Calculated properties

clean (111) surface of rhodium, Cl atom (bonded to 3 Rh of the surface) of reacted NbCl5 (split into Cl4Nb (on Rh) and Cl (on Rh)), surface coverage 1.01 nm⁻²
functional: r2SCAN+rVV10
remark: other products may be lower
shortest bond length Cl-Rh (to the surface): 2.37 Å
longest bond length Cl-Rh (to the surface): 2.45 Å
height above the adsorbate-free surface's top heavy atom: 1.8 Å